Task: estimate the r²SCAN+rVV10//rev-vdW-DF2 result for NH3 adsorbed on Ir(111) already carrying 5.8 NH adsorbates per square nanometre (1.03 nm² cell) (remark: the same calculation in rev-vdW-DF2 missed its lab check on clean surfaces).
Answer: E_ads (negative if bound) -0.83 eV and E_ads − E_ads(clean surface), positive if weaker 0.64 eV

Q: What does HSE06 at r²SCAN's lattice give for a N–vacancy defect pair (N_O–V_O) in disilicon dinitride oxide in Cmc2_1 (charge +1, Cs symmetry, local vibrational mode: the highest of 2, an asymmetric Si-N-Si stretch) (remark: its lab check passed, but had no case like this; the structure may be metastable in r2SCAN)?
A: The ν_harm is 1378 1/cm.

Task: estimate the transition-state theory on rev-vdW-DF2//r²SCAN+rVV10 result for the reaction Si(nBu)(OH)3 → C4H11O3Si* + H* (by O-H scission; Si(nBu)(OH)3 = butyltrihydroxysilane) on clean W(110) (1.13 nm² cell, gas at 10 Pa) (remark: this method missed its lab check on sticking probabilities; the adsorbed molecule has a nearly broken bond; with estimated vibrations).
Answer: log10 of the site-normalised net rate (s⁻¹) at 150 °C, parallel reactions not considered 4.3, log10 of the site-normalised net rate (s⁻¹) at 250 °C, parallel reactions not considered 4.3, log10 of the site-normalised net rate (s⁻¹) at 350 °C, parallel reactions not considered 4.3 and log10 of the site-normalised net rate (s⁻¹) at 450 °C, parallel reactions not considered 4.2

Task: estimate the r²SCAN+rVV10 result for wurtzite-structure Al0.67Sc0.33N with 8.33% of its cation sites occupied by B ((0001) film at -3% biaxial strain, one quasi-random Al28Sc16B4N48 cell, uniform polarization reversal through the layered hexagonal structure) (remark: not checked against measurements).
Answer: ferroelectric switching barrier 344.9 meV per formula unit and reaction energy of polarization switching, E_final − E_initial, without dopant rearrangement 16.8 meV per formula unit

Task: estimate the r²SCAN+rVV10 result for Ge-doped t-ZrO2 (P42/nmc, 12.5% Ge on cation sites) (stress-free, one quasi-random Zr28Ge4O64 cell) (remark: this method missed its lab check; the monoclinic phase is strongly distorted; the tetragonal cell is distorted, and is tetragonal only on average).
Answer: ΔE relative to the monoclinic phase -15.8 meV per formula unit

Q: What does optB88-vdW//rev-vdW-DF2 give for decomposition of adsorbed RuCl2(CO)2 to adsorbed RuCl2(CO) and adsorbed CO on Ru(0001) with 4.9 preadsorbed I atoms per nm² (1.02 nm² cell) (remark: this method puts whole depositions too far uphill)?
A: The surface reaction energy ΔE, each adsorbate in its own cell is -1.11 eV.

Task: estimate the transition-state theory on RPBE//r²SCAN+rVV10 result for the reaction SiH3CH3(g) → SiH2CH3* + H* (dissociative adsorption; SiH2CH3 goes to the C atom and H to the Si atom) at an atom of a step's edge and a top atom bonded to it (bare Si and bare C) on stepped 4H-SiC(000-1) surface with bilayer steps, H-terminated except at the reaction site (2.62 nm² cell) (remark: r2SCAN+rVV10 missed its lab check on barriers).
Answer: log rate (base 10, s⁻¹ per free site) with the gas at 1 Torr as the initial state, at 1100 °C -0.3, log rate (base 10, s⁻¹ per free site) with the gas at 1 Torr as the initial state, at 1350 °C 0.1 and log rate (base 10, s⁻¹ per free site) with the gas at 1 Torr as the initial state, at 1600 °C 0.3

Task: estimate the HSE06 ΔSCF on r²SCAN+rVV10 geometries result for a C atom (in C10H26HfN3; bonded to 2 H, N and C; one of 5 alike) of the adsorbed product of the step O-Hf(NEt2)3* → O-Hf(NHEt)(NEt2)2* + CH2=CH2 (earlier: Hf(NEt2)4 binds at O-H and loses NEt2 as HNEt2) on α-cristobalite SiO2(101) slab with single (Q3) silanols at a coverage of 4.9 nm⁻² (coverage 0.61 per nm²) (remark: not checked against measurements; the product may have lower forms).
Answer: core-level C 1s binding-energy shift (relative to C bonded to 2 H, N and C in gaseous Hf(NEt2)4) 0.13 eV

Task: estimate the DFT-LDA result for wurtzite-structure Ga0.75Sc0.25N with 16.7% of its cation sites occupied by Y (stress-free, one quasi-random Ga28Sc12Y8N48 cell, single domain) (remark: the same calculation in r2SCAN+rVV10 missed its lab check).
Answer: piezoelectric strain constant d33 28.2 pm/V, piezoelectric strain constant d31 -10.8 pm/V, piezoelectric strain constant d15 -4.3 pm/V and thin-film piezoelectric coefficient d33,f along c, substrate-clamped 13.39 pm/V

Q: What does r2SCAN meta-GGA give for an O atom (bonded to 4 In; 3.44 Å from the defect) at an O vacancy holding one H (charge -1; as H on metal; the missing O was bonded to 1 In and 2 Ga; nearest metals Zn at 1.7 Å, In at 1.8 Å, In at 2.3 Å, In at 2.4 Å and Ga at 3.5 Å) in amorphous oxide with a metal composition of In:Ga:Zn = 4:1:1 (remark: such values missed their lab check; a learned potential made the glass; metals trap two of the electrons, and in HSE06 such forms are almost never as stable as charge +1)?
A: The NQCC C_Q for ¹⁷O is 0.75 MHz and the η (EFG) is 0.55.

Q: What does HISS give for a single N-for-O substitution in an amorphous oxide with cation composition In:Ga:Zn = 2:3:1 (mean over sites) (remark: a learned potential made the glass; not checked against measurements, and a related check on crystals missed; a single hole may be bound too weakly)?
A: The effective electron correlation energy (U) is -0.03 eV.

Q: What does r2SCAN meta-GGA give for an excess hydrogen atom in a-WN (in one cell, at the most stable site, with nearby atoms N 1.03, N 2.38, N 2.49 Å away) (remark: a learned potential made the glass)?
A: The net Bader charge of the hydrogen atom is 0.44 e, the est. partial vol. of H is -1.1 Å^3 and the largest displacement of any host atom (here N) is 0.56 Å.